Compound; Case; Method; Remark; Adsorption energy before reaction (negative if bound) [eV]; Reaction energy (from the separated reactants to the separated products) [eV]; Reaction energy (from the separated reactants to the adsorbed products, before desorption) [eV]; Desorption energy of the gaseous product [eV]
H/Si(110); "reaction AsH3(g) + H* → AsH2* + H2(g) (exchange with a surface group; the two bonds swap partners) at a surface Si atom, 1.25 nm² simulation cell"; rev-vdW-DF2//r2SCAN+rVV10; not checked against measurements; -0.15; -0.38; -0.43; 0.05